DFT results

We ran RPBE on the (0001) surface of Ni2SbSe2 (P63/mmc) and found that its energy of adsorption of COOH (GGA-RPBE) is 0.45 eV, its energy of adsorption of HCOO (GGA-RPBE) is 0.93 eV and its COOH adsorption energy minus HCOO adsorption energy using the RPBE functional is -0.479 eV.
When GaTiF$_6$ (P$\bar{1}$) is calculated with r2SCAN+U (remark: the magnetic order is undecided), the net magnetization is 0.12 μB/atom.
We ran r2SCAN meta-GGA on Cu$_2$CdGeTe$_4$ (I$\bar{4}$2m) and found that its ρ$_{calc}$ is 5.96 g/cm^3, its energy relative to competing phases is 12 meV/atom and its atomization energy per atom is 2.96 eV per atom. Measurements on Cu2CdGeTe4 (I-42m) find a density of 6.12 g/cm³ (stannite, 300 K, X-ray).
We ran r2SCAN+rVV10 on a CdCN$_2$(310) slab (I$\bar{4}$2d) and found that its γ$_{surf}$ is 0.60 J/m^2.
When MgTi3N4 (I4/mmm) is calculated with r2SCAN+rVV10, the bulk elastic modulus is 271 GPa.
When Sc$_5$GaTe$_4$ (Cmcm) is calculated with r2SCAN+rVV10, the shear modulus is 37 GPa and the modulus of elasticity is 93 GPa.
When CaAu$_3$Sn$_2$ (C2/m) is calculated with r2SCAN meta-GGA, the ΔH$_f$ is -0.45 eV per atom.
We ran HSE06+D3 on BiAlS$_3$ (Ama2) and found that its ΔH$_f$ is -0.76 eV per atom.